Simulation summary

N7 O1 Sr1 Th1 Y6 in P4/mmm was studied in r2SCAN+rVV10, where its volume equals 15 Å³ per atom.